DFT results

With DFT (r2SCAN), we obtain for La5Mo2O12 (C2/m) an elongation of the equilibrium shape of 1.29, a flatness of the equilibrium shape of 1.225, a share of the equilibrium shape on its main form of face of 56 %, a mean surface energy of the equilibrium shape of 0.90 J/m², a formation energy of a 5 nm particle of -3.146 eV per atom and a sphericity of the equilibrium shape of 0.88.